rhombohedral Ca₄Ag₂InGa in R3̄m by TASK → density of states within about 0.2 eV of the Fermi level 0.543 states/eV per atom
monoclinic K₃NaAu₂Bi₂ in Pm by r²SCAN → lattice constant a 6.276 Å, lattice constant b 6.502 Å, lattice constant c 6.815 Å
tetragonal MnFeHfSi₂ in I4̄m2 by HSE → density of states within about 0.2 eV of the Fermi level 0.251 states/eV per atom, spin polarisation near the Fermi level 22.08 %, largest spin moment on one atom 3.157 μB
Co2NiAl in P4/mmm by AM05 → density of states within about 0.4 eV of the Fermi level 1.240 states/eV per atom, spin polarisation near the Fermi level -58.20 %, largest spin moment on one atom 1.226 μB
cubic Zr₄O in Pm3̄m, S substitutional on O, 1 in 7 by LDA → density of states within about 0.4 eV of the Fermi level 0.856 states/eV per atom
monoclinic GaAlSe₃ in C2/m by vdW-DF-C09 → hole mass (harmonic mean over directions) 1.183 m_e
orthorhombic Mg₅PdZn₂ in Fmmm, Cu substitutional on Pd, 1 in 4 by r²SCAN (remark: doubtful) → density of states within about 0.4 eV of the Fermi level 0.296 states/eV per atom
(001) orthorhombic Nb₆Mn₅Ru surface in Immm, 6.5 Å film by GGA-PBEsol → calculated band gap 0.00 eV
La3Cu in Imm2, (100) surface, 5.4 Å film by GGA-PBEsol → work function 3.08 eV
tetragonal Cs₂Cd₂AsBi in P4mm, neutral Cs self-interstitial, 24-atom cell by HSE → density of states within about 0.4 eV of the Fermi level 0.152 states/eV per atom
(100) monoclinic Pt₃Cu₄ surface in C2/m, 10.4 Å film by r²SCAN → mean distance to the nearest neighbour 2.554 Å, distance between the film's outermost nuclei 9.462 Å, shortest distance between two atoms 2.526 Å
rhombohedral Zr₃TiNb₃N₈ in R3̄m, neutral Zr vacancy, 30-atom cell, from the pure elements by r²SCAN → formation energy 3.49 eV
YCr2O6 in P-31m, (11-20) surface, 9.8 Å film by HSE → magnetic moment 0.33 μB/atom
tetragonal Ir₂AuSi₂ in I4/mmm by r²SCAN → lattice constant a 3.663 Å, lattice constant c 11.41 Å, density 13.83 g/cm³, mean distance to the nearest neighbour 2.474 Å, shortest distance between two atoms 2.360 Å
Ti6GaN, (11-20) film, about 12 Å thick (on the ordered crystal's own axes), with Zr for the outermost Ti by r²SCAN → density of states within about 0.2 eV of the Fermi level 1.072 states/eV per atom
ScZn2Ge in P4/mmm, neutral Zn-on-Sc antisite, 32-atom cell, from the pure elements by PET-OMat-S (machine-learned potential) → formation energy 2.76 eV